O on As's site in LaAs2 (space group P21/c) (site 4e at 0.46 0.15 0.67) was studied in r²SCAN+rVV10 with HSE06 band edges, where its acceptor ionization energy (0/-) equals 0.01 eV and its (0/-) acceptor level below the conduction band equals 0.39 eV. Within DFT (r2SCAN), the complex formed by Nb replacing Hf and a N interstitial defect in monoclinic HfO2 (remark: Nb_Hf–N_i(-2) can rearrange into a lower defect; Nb_Hf–N_i(-3) can rearrange into a lower defect; Nb_Hf–N_i can rearrange into a lower defect) is found to have a (2-/3-) triple acceptor level above the valence band of 4.08 eV. Zn on Na's site in NaZnP (space group P4/nmm) was studied in r²SCAN with HSE06 band edges (remark: further charges may be stable), where its (+/-) transition level above the valence band equals 0.99 eV and its (+/-) transition level below the conduction band equals 0.78 eV. Within hybrid DFT (HSE06), Cl replacing O in PtO2N2 (space group R-3m, #166) is found to have a (+/0) donor level above the valence band of 1.63 eV and a donor ionization energy (+/0) of 1.72 eV. Within r²SCAN+rVV10 with HSE06 band edges, the As vacancy in BaAsSe3 (space group P2_1/c, #14) (remark: further charges may be stable) is found to have a (+/-) transition level above the valence band of 1.42 eV and a (+/-) transition level below the conduction band of 1.00 eV. Within hybrid DFT (HSE06), Ho on Zn's site in Mg2ZnTe3 (space group Cc) (remark: 4f levels left out) is found to have a (+/-) transition level above the valence band of 2.41 eV and a (+/-) transition level below the conduction band of 0.52 eV. Si on Ga's site in Bi25GaO39 (space group P1) was studied in hybrid DFT (HSE06), where its (+/-) transition level above the valence band equals 3.16 eV and its (+/-) transition level below the conduction band equals 0.26 eV. F on S's site in AgInS2 (space group R-3m) was studied in hybrid DFT (HSE06), where its (+/0) donor level above the valence band equals 0.90 eV and its donor ionization energy (+/0) equals 0.01 eV.